Relaxed structures from a DFT study of Cr at the (11-24)[1-100] symmetric tilt grain boundary in hcp Ru

They can include metastable forms and reference structures, such as a clean host or a free molecule. Learned potentials proposed many of the starting structures, and made any amorphous part.

A periodic cell (1 Cr and 119 Ru atoms, net moment 0.6 μB), relaxed in r2SCAN with the first 20 atoms held:
120
Lattice="4.6836 -6.8859 0 4.6836 6.8859 0 0 0 25.7668" pbc="T T T"
Ru 4.286 -2.728 0
Ru 2.739 0.715 0
Ru 7.423 0.715 0
Ru 4.286 4.158 0
Ru 5.076 -5.179 1.162
Ru 1.949 -1.736 1.162
Ru 6.634 -1.736 1.162
Ru 5.076 1.707 1.162
Ru 4.274 -0.718 1.78
Ru 2.751 2.725 1.78
Ru 7.434 2.725 1.78
Ru 4.275 6.168 1.78
Ru 4.274 -0.718 23.987
Ru 2.751 2.725 23.987
Ru 7.434 2.725 23.987
Ru 4.275 6.168 23.987
Ru 5.076 -5.179 24.605
Ru 1.949 -1.736 24.605
Ru 6.634 -1.736 24.605
Ru 5.076 1.707 24.605
Ru 5.043 -3.053 2.619
Ru 1.981 0.39 2.619
Ru 6.664 0.39 2.62
Ru 5.043 3.833 2.619
Ru 4.254 -5.437 3.562
Ru 2.769 -1.994 3.564
Ru 7.454 -1.994 3.564
Ru 4.256 1.448 3.563
Ru 5.072 -0.93 4.341
Ru 1.952 2.513 4.34
Ru 6.636 2.514 4.341
Ru 5.072 5.955 4.341
Ru 4.299 -3.315 5.195
Ru 2.725 0.128 5.197
Ru 7.408 0.124 5.198
Ru 4.298 3.568 5.198
Ru 5.078 -5.686 6.015
Ru 1.945 -2.244 6.015
Ru 6.629 -2.245 6.016
Ru 5.077 1.198 6.018
Ru 4.288 -1.196 6.885
Ru 2.738 2.251 6.883
Ru 7.42 2.252 6.886
Ru 4.288 5.692 6.881
Ru 5.07 -3.569 7.704
Ru 1.956 -0.121 7.707
Ru 6.642 -0.123 7.703
Ru 5.063 3.318 7.699
Ru 4.294 -5.957 8.561
Ru 2.727 -2.512 8.559
Ru 7.414 -2.516 8.56
Ru 4.291 0.93 8.567
Ru 5.115 -1.446 9.332
Ru 6.59 2 9.332
Ru 5.105 5.444 9.331
Ru 1.922 1.996 9.366
Ru 4.324 -3.831 10.275
Ru 2.71 -0.376 10.279
Ru 7.383 -0.376 10.272
Ru 4.294 3.043 10.292
Ru 5.09 -6.166 11.122
Ru 1.927 -2.721 11.115
Ru 6.62 -2.733 11.119
Ru 5.075 0.71 11.118
Ru 4.287 -1.708 11.724
Ru 7.41 1.748 11.725
Cr 2.696 1.759 11.711
Ru 4.288 5.178 11.72
Ru 5.098 -4.161 12.871
Ru 1.947 -0.699 12.891
Ru 6.628 -0.713 12.884
Ru 5.066 2.726 12.887
Ru 4.289 -1.709 14.043
Ru 2.732 1.725 13.968
Ru 7.417 1.734 14.042
Ru 4.292 5.174 14.042
Ru 5.089 -6.173 14.645
Ru 6.625 -2.732 14.646
Ru 5.092 0.712 14.649
Ru 1.935 -2.73 14.652
Ru 4.327 -3.835 15.493
Ru 2.7 -0.388 15.493
Ru 7.386 -0.393 15.494
Ru 4.316 3.043 15.482
Ru 5.114 -1.449 16.436
Ru 1.921 1.998 16.413
Ru 6.597 1.993 16.435
Ru 5.111 5.434 16.436
Ru 4.297 -5.96 17.208
Ru 2.731 -2.515 17.21
Ru 7.415 -2.517 17.208
Ru 4.295 0.928 17.209
Ru 5.071 -3.575 18.06
Ru 1.96 -0.128 18.061
Ru 6.645 -0.129 18.065
Ru 5.066 3.315 18.064
Ru 4.291 -1.202 18.884
Ru 2.736 2.243 18.881
Ru 7.421 2.243 18.884
Ru 4.289 5.685 18.885
Ru 5.08 -5.691 19.752
Ru 1.949 -2.247 19.752
Ru 6.633 -2.248 19.752
Ru 5.079 1.195 19.752
Ru 4.303 -3.32 20.572
Ru 2.725 0.124 20.571
Ru 7.409 0.123 20.573
Ru 4.302 3.565 20.572
Ru 5.074 -0.933 21.426
Ru 1.954 2.51 21.425
Ru 6.638 2.511 21.427
Ru 5.074 5.953 21.426
Ru 4.256 -5.441 22.204
Ru 2.771 -1.997 22.204
Ru 7.454 -1.997 22.204
Ru 4.257 1.445 22.204
Ru 5.045 -3.055 23.147
Ru 1.981 0.389 23.148
Ru 6.665 0.389 23.149
Ru 5.045 3.831 23.147

A periodic cell (1 Cr and 119 Ru atoms, net moment 0.8 μB), relaxed in r2SCAN with the first 20 atoms held:
120
Lattice="4.6836 -6.8859 0 4.6836 6.8859 0 0 0 25.7668" pbc="T T T"
Ru 4.286 -2.728 0
Ru 2.739 0.715 0
Ru 7.423 0.715 0
Ru 4.286 4.158 0
Ru 5.076 -5.179 1.162
Ru 1.949 -1.736 1.162
Ru 6.634 -1.736 1.162
Ru 5.076 1.707 1.162
Ru 4.274 -0.718 1.78
Ru 2.751 2.725 1.78
Ru 7.434 2.725 1.78
Ru 4.275 6.168 1.78
Ru 4.274 -0.718 23.987
Ru 2.751 2.725 23.987
Ru 7.434 2.725 23.987
Ru 4.275 6.168 23.987
Ru 5.076 -5.179 24.605
Ru 1.949 -1.736 24.605
Ru 6.634 -1.736 24.605
Ru 5.076 1.707 24.605
Ru 5.044 -3.053 2.617
Ru 1.981 0.391 2.618
Ru 6.664 0.389 2.62
Ru 5.044 3.83 2.621
Ru 4.256 -5.437 3.561
Ru 2.77 -1.992 3.563
Ru 7.452 -1.993 3.563
Ru 4.255 1.449 3.562
Ru 5.074 -0.929 4.339
Ru 1.954 2.511 4.34
Ru 6.636 2.514 4.34
Ru 5.072 5.958 4.34
Ru 4.298 -3.314 5.193
Ru 2.724 0.127 5.19
Ru 7.408 0.126 5.188
Ru 4.301 3.57 5.193
Ru 5.078 -5.687 6.011
Ru 1.946 -2.247 6.015
Ru 6.628 -2.245 6.015
Ru 5.079 1.189 6.019
Ru 4.293 -1.194 6.893
Ru 2.735 2.248 6.874
Ru 7.417 2.252 6.877
Ru 4.287 5.692 6.88
Ru 5.072 -3.564 7.701
Ru 1.96 -0.127 7.698
Ru 6.629 -0.131 7.707
Ru 5.072 3.323 7.698
Ru 4.291 -5.953 8.55
Ru 7.405 -2.515 8.547
Ru 4.298 0.928 8.548
Ru 2.735 -2.507 8.559
Cr 5.128 -1.434 9.315
Ru 1.912 1.998 9.322
Ru 6.595 1.995 9.325
Ru 5.114 5.442 9.328
Ru 4.323 -3.827 10.269
Ru 2.706 -0.388 10.263
Ru 7.378 -0.387 10.266
Ru 4.324 3.054 10.268
Ru 5.095 -6.171 11.112
Ru 1.937 -2.724 11.11
Ru 6.612 -2.725 11.095
Ru 5.097 0.713 11.106
Ru 4.316 -1.694 11.683
Ru 2.73 1.741 11.716
Ru 7.421 1.738 11.718
Ru 4.287 5.179 11.717
Ru 5.082 -4.158 12.881
Ru 1.942 -0.711 12.889
Ru 6.63 -0.721 12.879
Ru 5.08 2.727 12.884
Ru 4.289 -1.715 14.027
Ru 2.736 1.732 14.041
Ru 7.419 1.731 14.042
Ru 4.292 5.175 14.041
Ru 5.092 -6.172 14.659
Ru 1.936 -2.729 14.653
Ru 6.619 -2.729 14.656
Ru 5.09 0.712 14.655
Ru 4.324 -3.834 15.495
Ru 2.705 -0.395 15.494
Ru 7.387 -0.394 15.496
Ru 4.323 3.05 15.498
Ru 5.108 -1.452 16.428
Ru 1.913 1.991 16.438
Ru 6.596 1.991 16.437
Ru 5.112 5.436 16.438
Ru 4.294 -5.958 17.215
Ru 2.73 -2.516 17.215
Ru 7.413 -2.516 17.215
Ru 4.294 0.927 17.214
Ru 5.066 -3.571 18.067
Ru 1.959 -0.129 18.067
Ru 6.641 -0.13 18.067
Ru 5.065 3.314 18.068
Ru 4.289 -1.2 18.885
Ru 2.736 2.243 18.888
Ru 7.419 2.243 18.888
Ru 4.288 5.686 18.888
Ru 5.078 -5.69 19.755
Ru 1.947 -2.248 19.755
Ru 6.631 -2.248 19.756
Ru 5.078 1.195 19.755
Ru 4.301 -3.32 20.575
Ru 2.724 0.123 20.575
Ru 7.407 0.124 20.575
Ru 4.301 3.566 20.576
Ru 5.073 -0.933 21.428
Ru 1.953 2.51 21.428
Ru 6.637 2.511 21.428
Ru 5.073 5.953 21.429
Ru 4.255 -5.441 22.206
Ru 2.77 -1.997 22.206
Ru 7.454 -1.997 22.206
Ru 4.255 1.445 22.206
Ru 5.045 -3.055 23.149
Ru 1.981 0.389 23.149
Ru 6.665 0.389 23.149
Ru 5.045 3.831 23.149

A periodic cell (1 Cr and 120 Ru atoms), relaxed in r2SCAN with the first 20 atoms held:
121
Lattice="4.6836 -6.8859 0 4.6836 6.8859 0 0 0 25.7668" pbc="T T T"
Ru 4.286 -2.728 0
Ru 2.739 0.715 0
Ru 7.423 0.715 0
Ru 4.286 4.158 0
Ru 5.076 -5.179 1.162
Ru 1.949 -1.736 1.162
Ru 6.634 -1.736 1.162
Ru 5.076 1.707 1.162
Ru 4.274 -0.718 1.78
Ru 2.751 2.725 1.78
Ru 7.434 2.725 1.78
Ru 4.275 6.168 1.78
Ru 4.274 -0.718 23.987
Ru 2.751 2.725 23.987
Ru 7.434 2.725 23.987
Ru 4.275 6.168 23.987
Ru 5.076 -5.179 24.605
Ru 1.949 -1.736 24.605
Ru 6.634 -1.736 24.605
Ru 5.076 1.707 24.605
Ru 5.043 -3.055 2.606
Ru 1.982 0.387 2.606
Ru 6.664 0.388 2.605
Ru 5.043 3.831 2.607
Ru 4.254 -5.441 3.544
Ru 2.771 -1.995 3.542
Ru 7.455 -1.997 3.544
Ru 4.256 1.447 3.544
Ru 5.074 -0.932 4.315
Ru 1.952 2.511 4.316
Ru 6.637 2.507 4.324
Ru 5.075 5.953 4.312
Ru 4.297 -3.323 5.168
Ru 2.725 0.122 5.16
Ru 7.408 0.119 5.167
Ru 4.302 3.567 5.165
Ru 5.079 -5.693 5.986
Ru 1.947 -2.254 5.983
Ru 6.627 -2.253 5.978
Ru 5.078 1.191 5.988
Ru 4.284 -1.203 6.832
Ru 2.733 2.243 6.833
Ru 7.421 2.238 6.847
Ru 4.294 5.694 6.827
Ru 1.959 -0.138 7.647
Ru 5.068 -3.572 7.658
Ru 6.64 -0.133 7.66
Ru 5.066 3.307 7.663
Ru 4.298 -5.964 8.517
Ru 2.732 -2.528 8.51
Ru 7.429 -2.524 8.478
Ru 4.289 0.944 8.507
Ru 5.074 -1.415 9.266
Ru 1.925 1.986 9.282
Ru 6.6 1.984 9.303
Ru 5.122 5.418 9.265
Ru 4.308 -3.819 10.225
Ru 2.707 -0.425 10.196
Ru 7.391 -0.396 10.204
Ru 4.323 3.042 10.222
Ru 6.566 -2.768 10.898
Ru 1.953 -2.766 11.042
Ru 5.103 -6.142 11.059
Ru 5.113 0.689 11.073
Ru 4.288 -1.706 11.713
Ru 2.729 1.648 11.689
Ru 7.446 1.701 11.711
Ru 4.407 5.258 11.673
Ru 5.121 -4.169 12.885
Ru 1.965 -0.721 12.884
Ru 6.626 -0.71 12.884
Ru 5.078 2.69 12.884
Cr 2.941 3.832 12.883
Ru 4.289 -1.706 14.054
Ru 2.73 1.649 14.078
Ru 7.449 1.701 14.055
Ru 4.406 5.257 14.095
Ru 5.103 -6.142 14.71
Ru 1.955 -2.764 14.725
Ru 5.112 0.69 14.695
Ru 6.569 -2.766 14.869
Ru 4.309 -3.818 15.543
Ru 4.323 3.043 15.546
Ru 2.71 -0.425 15.572
Ru 7.392 -0.394 15.563
Ru 5.076 -1.414 16.502
Ru 1.925 1.988 16.485
Ru 6.602 1.985 16.463
Ru 5.122 5.419 16.502
Ru 4.299 -5.963 17.251
Ru 2.733 -2.528 17.258
Ru 7.429 -2.523 17.29
Ru 4.29 0.944 17.261
Ru 5.068 -3.571 18.108
Ru 1.961 -0.138 18.12
Ru 6.642 -0.132 18.108
Ru 5.066 3.309 18.103
Ru 4.285 -1.203 18.935
Ru 2.733 2.242 18.934
Ru 7.421 2.238 18.92
Ru 4.295 5.694 18.94
Ru 5.079 -5.692 19.781
Ru 1.948 -2.254 19.784
Ru 6.628 -2.252 19.79
Ru 5.078 1.192 19.779
Ru 4.299 -3.324 20.6
Ru 2.725 0.122 20.606
Ru 7.407 0.119 20.6
Ru 4.304 3.566 20.604
Ru 6.638 2.508 21.443
Ru 5.074 -0.931 21.452
Ru 1.953 2.511 21.451
Ru 5.076 5.953 21.454
Ru 4.254 -5.442 22.222
Ru 2.771 -1.996 22.226
Ru 7.455 -1.997 22.224
Ru 4.256 1.446 22.222
Ru 5.044 -3.056 23.159
Ru 1.982 0.388 23.161
Ru 6.665 0.388 23.162
Ru 5.044 3.83 23.159

A periodic cell (1 Cr and 119 Ru atoms, net moment 0.5 μB), relaxed in r2SCAN with the first 20 atoms held:
120
Lattice="4.6836 -6.8859 0 4.6836 6.8859 0 0 0 25.7668" pbc="T T T"
Ru 4.286 -2.728 0
Ru 2.739 0.715 0
Ru 7.423 0.715 0
Ru 4.286 4.158 0
Ru 5.076 -5.179 1.162
Ru 1.949 -1.736 1.162
Ru 6.634 -1.736 1.162
Ru 5.076 1.707 1.162
Ru 4.274 -0.718 1.78
Ru 2.751 2.725 1.78
Ru 7.434 2.725 1.78
Ru 4.275 6.168 1.78
Ru 4.274 -0.718 23.987
Ru 2.751 2.725 23.987
Ru 7.434 2.725 23.987
Ru 4.275 6.168 23.987
Ru 5.076 -5.179 24.605
Ru 1.949 -1.736 24.605
Ru 6.634 -1.736 24.605
Ru 5.076 1.707 24.605
Ru 5.045 -3.053 2.617
Ru 1.982 0.39 2.617
Ru 6.665 0.39 2.617
Ru 5.044 3.833 2.616
Ru 4.257 -5.438 3.562
Ru 2.771 -1.997 3.563
Ru 7.455 -1.995 3.562
Ru 4.255 1.448 3.56
Ru 5.074 -0.93 4.338
Ru 1.955 2.513 4.338
Ru 6.638 2.512 4.339
Ru 5.074 5.955 4.338
Ru 4.301 -3.316 5.193
Ru 2.727 0.128 5.192
Ru 7.412 0.126 5.191
Ru 4.303 3.57 5.194
Ru 5.08 -5.687 6.01
Ru 1.95 -2.244 6.011
Ru 6.631 -2.245 6.014
Ru 5.081 1.199 6.009
Ru 4.293 -1.197 6.88
Ru 2.738 2.249 6.88
Ru 7.424 2.241 6.883
Ru 4.29 5.69 6.879
Ru 5.068 -3.567 7.697
Ru 1.961 -0.125 7.697
Ru 6.649 -0.121 7.706
Ru 5.072 3.319 7.695
Ru 4.288 -5.96 8.559
Ru 2.735 -2.513 8.551
Ru 7.421 -2.503 8.558
Ru 4.299 0.932 8.551
Ru 5.121 -1.436 9.335
Ru 1.914 1.998 9.325
Ru 6.6 1.989 9.323
Ru 5.115 5.438 9.325
Ru 4.328 -3.831 10.269
Ru 2.707 -0.393 10.269
Cr 7.398 -0.394 10.278
Ru 4.328 3.054 10.272
Ru 5.091 -6.172 11.104
Ru 1.933 -2.732 11.112
Ru 6.626 -2.708 11.113
Ru 5.095 0.702 11.1
Ru 4.296 -1.709 11.721
Ru 2.737 1.729 11.717
Ru 7.43 1.698 11.697
Ru 4.269 5.193 11.699
Ru 5.081 -4.163 12.885
Ru 1.941 -0.72 12.884
Ru 6.627 -0.712 12.889
Ru 5.077 2.727 12.892
Ru 4.285 -1.715 14.046
Ru 2.731 1.731 14.042
Ru 7.411 1.724 14.031
Ru 4.284 5.175 14.034
Ru 5.088 -6.176 14.655
Ru 1.932 -2.733 14.65
Ru 6.614 -2.733 14.659
Ru 5.086 0.713 14.657
Ru 4.316 -3.841 15.496
Ru 2.697 -0.395 15.498
Ru 7.382 -0.395 15.498
Ru 4.32 3.05 15.499
Ru 5.108 -1.453 16.44
Ru 1.908 1.991 16.438
Ru 6.593 1.99 16.435
Ru 5.108 5.433 16.436
Ru 4.291 -5.96 17.216
Ru 2.727 -2.517 17.216
Ru 7.411 -2.517 17.217
Ru 4.291 0.926 17.217
Ru 5.062 -3.573 18.068
Ru 1.956 -0.131 18.068
Ru 6.64 -0.13 18.069
Ru 5.064 3.313 18.068
Ru 4.286 -1.201 18.889
Ru 2.733 2.242 18.889
Ru 7.416 2.242 18.888
Ru 4.287 5.685 18.888
Ru 5.076 -5.691 19.756
Ru 1.945 -2.249 19.756
Ru 6.629 -2.249 19.756
Ru 5.076 1.194 19.756
Ru 4.3 -3.321 20.576
Ru 2.722 0.123 20.576
Ru 7.406 0.123 20.575
Ru 4.3 3.565 20.576
Ru 5.071 -0.933 21.429
Ru 1.952 2.51 21.429
Ru 6.635 2.51 21.429
Ru 5.071 5.952 21.429
Ru 4.254 -5.441 22.206
Ru 2.769 -1.998 22.207
Ru 7.453 -1.998 22.207
Ru 4.255 1.445 22.206
Ru 5.045 -3.055 23.149
Ru 1.98 0.388 23.15
Ru 6.664 0.388 23.15
Ru 5.044 3.831 23.149

A periodic cell (1 Cr and 119 Ru atoms, net moment 1.2 μB), relaxed in r2SCAN with the first 20 atoms held:
120
Lattice="4.6836 -6.8859 0 4.6836 6.8859 0 0 0 25.7668" pbc="T T T"
Ru 4.286 -2.728 0
Ru 2.739 0.715 0
Ru 7.423 0.715 0
Ru 4.286 4.158 0
Ru 5.076 -5.179 1.162
Ru 1.949 -1.736 1.162
Ru 6.634 -1.736 1.162
Ru 5.076 1.707 1.162
Ru 4.274 -0.718 1.78
Ru 2.751 2.725 1.78
Ru 7.434 2.725 1.78
Ru 4.275 6.168 1.78
Ru 4.274 -0.718 23.987
Ru 2.751 2.725 23.987
Ru 7.434 2.725 23.987
Ru 4.275 6.168 23.987
Ru 5.076 -5.179 24.605
Ru 1.949 -1.736 24.605
Ru 6.634 -1.736 24.605
Ru 5.076 1.707 24.605
Ru 5.044 -3.053 2.618
Ru 1.982 0.39 2.617
Ru 6.666 0.391 2.616
Ru 5.044 3.834 2.617
Ru 4.256 -5.436 3.56
Ru 2.77 -1.994 3.559
Ru 7.455 -1.995 3.559
Ru 4.257 1.449 3.559
Ru 5.075 -0.933 4.341
Ru 1.954 2.512 4.338
Ru 6.638 2.509 4.343
Ru 5.075 5.956 4.335
Ru 4.302 -3.317 5.193
Ru 2.727 0.127 5.189
Ru 7.41 0.125 5.191
Ru 4.303 3.571 5.192
Ru 5.08 -5.691 6.012
Ru 1.948 -2.244 6.009
Ru 6.631 -2.245 6.008
Ru 5.082 1.198 6.01
Ru 4.292 -1.192 6.873
Ru 2.737 2.247 6.877
Ru 7.422 2.247 6.875
Ru 4.296 5.693 6.873
Ru 5.073 -3.564 7.7
Ru 1.96 -0.125 7.699
Ru 6.645 -0.131 7.703
Ru 5.071 3.315 7.702
Ru 4.297 -5.953 8.548
Ru 7.412 -2.507 8.546
Ru 4.302 0.94 8.544
Ru 2.735 -2.512 8.55
Ru 5.117 -1.441 9.319
Ru 1.915 2.002 9.334
Ru 6.603 2 9.323
Ru 5.113 5.437 9.324
Ru 4.34 -3.826 10.272
Ru 2.705 -0.394 10.259
Ru 7.38 -0.401 10.257
Ru 4.319 3.057 10.274
Ru 5.096 -6.164 11.11
Ru 1.935 -2.731 11.111
Ru 5.101 0.711 11.11
Cr 6.636 -2.764 11.157
Ru 4.305 -1.699 11.718
Ru 2.74 1.716 11.719
Ru 7.423 1.732 11.718
Ru 4.291 5.191 11.716
Ru 5.081 -4.163 12.894
Ru 1.942 -0.725 12.883
Ru 6.625 -0.714 12.882
Ru 5.074 2.725 12.885
Ru 4.287 -1.718 14.044
Ru 2.722 1.739 14.044
Ru 7.412 1.732 14.042
Ru 4.277 5.169 14.043
Ru 5.086 -6.181 14.662
Ru 1.93 -2.731 14.657
Ru 6.612 -2.732 14.664
Ru 5.085 0.711 14.663
Ru 4.316 -3.84 15.502
Ru 2.699 -0.393 15.495
Ru 7.379 -0.393 15.5
Ru 4.317 3.048 15.503
Ru 5.107 -1.45 16.441
Ru 1.909 1.993 16.443
Ru 6.592 1.991 16.441
Ru 5.107 5.435 16.439
Ru 4.29 -5.96 17.219
Ru 2.726 -2.516 17.218
Ru 7.41 -2.516 17.221
Ru 4.289 0.927 17.218
Ru 5.062 -3.572 18.072
Ru 1.956 -0.129 18.071
Ru 6.639 -0.129 18.073
Ru 5.062 3.314 18.071
Ru 4.286 -1.201 18.891
Ru 2.732 2.243 18.891
Ru 7.416 2.242 18.89
Ru 4.286 5.685 18.891
Ru 5.076 -5.691 19.758
Ru 1.945 -2.249 19.758
Ru 6.628 -2.248 19.759
Ru 5.075 1.194 19.757
Ru 4.299 -3.32 20.578
Ru 2.722 0.123 20.577
Ru 7.406 0.123 20.578
Ru 4.299 3.566 20.578
Ru 5.071 -0.933 21.43
Ru 1.952 2.51 21.43
Ru 6.635 2.51 21.43
Ru 5.071 5.953 21.43
Ru 4.254 -5.441 22.207
Ru 2.769 -1.998 22.207
Ru 7.453 -1.998 22.208
Ru 4.254 1.445 22.207
Ru 1.981 0.388 23.15
Ru 5.044 -3.055 23.15
Ru 6.664 0.389 23.151
Ru 5.044 3.831 23.15

A periodic cell (1 Cr and 119 Ru atoms, net moment 2.2 μB), relaxed in r2SCAN with the first 20 atoms held:
120
Lattice="4.6836 -6.8859 0 4.6836 6.8859 0 0 0 25.7668" pbc="T T T"
Ru 4.286 -2.728 0
Ru 2.739 0.715 0
Ru 7.423 0.715 0
Ru 4.286 4.158 0
Ru 5.076 -5.179 1.162
Ru 1.949 -1.736 1.162
Ru 6.634 -1.736 1.162
Ru 5.076 1.707 1.162
Ru 4.274 -0.718 1.78
Ru 2.751 2.725 1.78
Ru 7.434 2.725 1.78
Ru 4.275 6.168 1.78
Ru 4.274 -0.718 23.987
Ru 2.751 2.725 23.987
Ru 7.434 2.725 23.987
Ru 4.275 6.168 23.987
Ru 5.076 -5.179 24.605
Ru 1.949 -1.736 24.605
Ru 6.634 -1.736 24.605
Ru 5.076 1.707 24.605
Ru 5.044 -3.054 2.616
Ru 1.981 0.388 2.617
Ru 6.665 0.389 2.615
Ru 5.043 3.832 2.617
Ru 4.255 -5.438 3.558
Ru 2.77 -1.994 3.558
Ru 7.453 -1.996 3.559
Ru 4.255 1.447 3.559
Ru 5.072 -0.932 4.335
Ru 1.952 2.511 4.335
Ru 6.636 2.513 4.335
Ru 5.073 5.954 4.334
Ru 4.299 -3.318 5.189
Ru 2.725 0.125 5.189
Ru 7.409 0.126 5.186
Ru 4.299 3.569 5.189
Ru 5.079 -5.69 6.007
Ru 1.946 -2.25 6.01
Ru 6.629 -2.247 6.007
Ru 5.079 1.193 6.01
Ru 4.29 -1.198 6.877
Ru 2.734 2.244 6.872
Ru 7.421 2.244 6.873
Ru 4.289 5.687 6.874
Ru 5.066 -3.573 7.693
Ru 1.957 -0.128 7.695
Ru 6.638 -0.128 7.687
Ru 5.068 3.313 7.693
Ru 4.296 -5.955 8.545
Ru 2.731 -2.513 8.549
Ru 7.415 -2.513 8.542
Ru 4.293 0.93 8.54
Ru 5.113 -1.447 9.332
Ru 1.912 1.997 9.326
Ru 6.6 1.993 9.323
Ru 5.109 5.435 9.322
Ru 7.393 -0.388 10.248
Ru 4.321 -3.836 10.265
Ru 2.698 -0.389 10.264
Ru 4.321 3.05 10.267
Ru 5.083 -6.176 11.109
Ru 1.926 -2.727 11.109
Ru 6.621 -2.739 11.091
Ru 5.084 0.707 11.077
Ru 4.279 -1.717 11.726
Ru 2.732 1.73 11.721
Ru 7.41 1.737 11.725
Ru 4.29 5.174 11.727
Ru 5.09 -4.161 12.885
Ru 1.939 -0.715 12.884
Cr 6.625 -0.707 12.883
Ru 5.075 2.711 12.884
Ru 4.281 -1.716 14.041
Ru 2.737 1.73 14.045
Ru 7.415 1.737 14.042
Ru 4.292 5.175 14.04
Ru 5.083 -6.176 14.66
Ru 1.93 -2.727 14.658
Ru 6.624 -2.738 14.676
Ru 5.085 0.708 14.693
Ru 4.322 -3.834 15.503
Ru 2.7 -0.389 15.504
Ru 7.395 -0.387 15.52
Ru 4.322 3.052 15.501
Ru 5.114 -1.446 16.437
Ru 1.914 1.998 16.44
Ru 6.602 1.994 16.443
Ru 5.111 5.437 16.445
Ru 4.298 -5.955 17.224
Ru 2.732 -2.513 17.219
Ru 7.416 -2.513 17.225
Ru 4.295 0.931 17.228
Ru 5.066 -3.571 18.072
Ru 1.96 -0.127 18.072
Ru 6.641 -0.127 18.08
Ru 5.068 3.315 18.073
Ru 4.291 -1.199 18.891
Ru 2.735 2.244 18.895
Ru 7.421 2.244 18.894
Ru 4.29 5.687 18.894
Ru 5.08 -5.689 19.76
Ru 1.948 -2.25 19.757
Ru 6.631 -2.247 19.761
Ru 5.08 1.194 19.757
Ru 4.302 -3.318 20.58
Ru 2.725 0.125 20.578
Ru 7.409 0.125 20.582
Ru 4.302 3.568 20.58
Ru 5.074 -0.932 21.432
Ru 1.954 2.511 21.431
Ru 6.637 2.513 21.432
Ru 5.074 5.955 21.433
Ru 4.256 -5.439 22.208
Ru 2.771 -1.995 22.209
Ru 7.454 -1.996 22.209
Ru 4.256 1.446 22.208
Ru 5.045 -3.054 23.15
Ru 1.982 0.388 23.15
Ru 6.665 0.389 23.151
Ru 5.045 3.831 23.15

A slab (1 Cr and 119 Ru atoms, net moment 4 μB), relaxed in r2SCAN with the first 20 atoms held:
120
Lattice="4.6836 -6.8859 0 4.6836 6.8859 0 0 0 37.31" pbc="T T F"
Ru 4.282 -0.715 16.455
Ru 2.748 2.728 16.455
Ru 7.431 2.728 16.455
Ru 4.282 6.171 16.455
Ru 5.079 -5.176 17.073
Ru 1.951 -1.733 17.073
Ru 6.635 -1.733 17.073
Ru 5.079 1.71 17.073
Ru 4.288 -2.728 18.237
Ru 2.741 0.715 18.237
Ru 7.425 0.715 18.237
Ru 4.289 4.158 18.237
Ru 5.077 -5.18 19.399
Ru 1.953 -1.737 19.399
Ru 6.638 -1.737 19.399
Ru 5.076 1.706 19.399
Ru 4.279 -0.718 20.015
Ru 2.751 2.725 20.015
Ru 7.434 2.725 20.015
Ru 4.279 6.168 20.015
Ru 2.738 1.694 6.521
Ru 7.444 1.72 6.529
Ru 4.302 5.191 6.501
Ru 5.078 -6.186 7.234
Ru 1.931 -2.82 7.279
Ru 6.687 -2.774 7.329
Ru 5.042 0.733 7.277
Ru 4.322 -3.804 8.005
Ru 2.744 -0.37 8.029
Ru 7.388 -0.368 8
Ru 4.302 3.096 7.98
Ru 5.049 -1.421 8.808
Ru 1.946 1.997 8.881
Ru 6.616 1.988 8.884
Ru 5.085 5.464 8.872
Ru 4.295 -5.933 9.683
Ru 2.743 -2.51 9.689
Ru 7.426 -2.516 9.716
Ru 4.294 0.928 9.698
Ru 5.076 -3.569 10.534
Ru 1.963 -0.135 10.541
Ru 6.632 -0.138 10.54
Ru 5.066 3.323 10.543
Ru 4.297 -1.187 11.354
Ru 2.736 2.248 11.378
Ru 7.418 2.243 11.367
Ru 4.296 5.704 11.371
Ru 5.084 -5.686 12.213
Ru 1.948 -2.25 12.211
Ru 6.627 -2.246 12.22
Ru 5.087 1.198 12.219
Ru 4.299 -3.31 13.049
Ru 2.73 0.122 13.045
Ru 7.411 0.131 13.053
Ru 4.301 3.57 13.05
Ru 5.074 -0.923 13.897
Ru 1.956 2.521 13.901
Ru 6.638 2.521 13.903
Ru 5.078 5.966 13.898
Ru 4.259 -5.43 14.676
Ru 2.77 -1.987 14.675
Ru 7.455 -1.986 14.681
Ru 4.259 1.459 14.677
Ru 5.048 -3.055 15.613
Ru 1.984 0.388 15.611
Ru 6.666 0.386 15.611
Ru 5.048 3.832 15.616
Ru 5.046 -3.054 20.854
Ru 1.984 0.388 20.854
Ru 6.668 0.389 20.855
Ru 5.046 3.831 20.856
Ru 4.258 -5.437 21.796
Ru 2.772 -1.994 21.795
Ru 7.455 -1.995 21.796
Ru 4.259 1.449 21.797
Ru 5.075 -0.931 22.576
Ru 1.956 2.511 22.577
Ru 6.64 2.51 22.578
Ru 5.076 5.953 22.575
Ru 4.303 -3.318 23.429
Ru 2.727 0.125 23.425
Ru 7.411 0.125 23.428
Ru 4.304 3.569 23.427
Ru 5.083 -5.682 24.244
Ru 1.948 -2.242 24.244
Ru 6.63 -2.24 24.24
Ru 5.083 1.204 24.245
Ru 4.292 -1.198 25.109
Ru 2.736 2.244 25.108
Ru 7.42 2.242 25.116
Ru 4.294 5.693 25.106
Ru 5.075 -3.579 25.939
Ru 1.953 -0.136 25.937
Ru 6.637 -0.138 25.939
Ru 5.077 3.307 25.944
Ru 4.301 -5.959 26.779
Ru 2.729 -2.518 26.773
Ru 7.42 -2.515 26.759
Ru 4.297 0.932 26.772
Ru 5.07 -1.435 27.599
Ru 1.954 2.005 27.597
Ru 6.631 1.993 27.613
Ru 5.085 5.441 27.59
Ru 4.287 -3.828 28.453
Ru 2.738 -0.395 28.453
Ru 7.425 -0.392 28.464
Ru 4.287 3.054 28.469
Ru 5.06 -6.188 29.322
Ru 1.971 -2.755 29.321
Ru 6.634 -2.752 29.278
Ru 5.042 0.699 29.312
Ru 4.311 -1.7 30.057
Ru 2.723 1.736 30.076
Ru 7.406 1.728 30.059
Ru 4.317 5.203 30.083
Ru 5.075 -4.091 30.839
Ru 1.953 -0.67 30.824
Ru 6.639 -0.659 30.844
Ru 5.065 2.784 30.829
Cr 2.778 3.81 31.717
